GGA-PBEsol gives SnZnCu2S3Se (space group No. 9) (biaxially strained by +2% in the (001) plane) a volume of 21 Å³/atom. GGA-PBEsol gives Al2CoCu2Nb (space group No. 51) (under uniaxial strain of -1% in the [010] direction) a volume of 13 Å³/atom.